Calculated properties

Compound; Symmetry; Case; Theory; Remark; Maximum stable charge [e]
HfO2; Pca21; Sr on Hf's site next to Ta on Hf's site; hybrid DFT (HSE06); "the host may rearrange around Sr_Hf–Ta_Hf(+2); shallow levels aren't counted"; 2